Simulation summary

[ωB97X-D3(BJ)] the product complex of the gas-phase silylation HfI4 + Si2Cl6 → Hf(SiCl3)I3 + SiCl3I, singlet: Hf-I bond length (bond that breaks during the reaction) = 3.04 Å, Mayer bond order of the reaction's scissile Hf–I bond = 0.40, internuclear distance R(Si-Si) of the bond that undergoes scission = 4.73 Å, Mayer bond order of the Si-Si bond cleaved in the reaction = 0.00, r_Hf–Si (bond formed during the reaction) = 2.67 Å, hafnium-silicon bond order from Mayer analysis for the bond that the reaction forms = 0.73